Simulation summary

crystal; symmetry; method; result
AlHf4N3; P63/mmc; PBEsol; mean atomic volume 13.3 A^3/atom
AgS3Ta; R3c; vdW-DF-cx; min. optical phonon freq. at Γ (imag. as negative) 52.72 cm⁻¹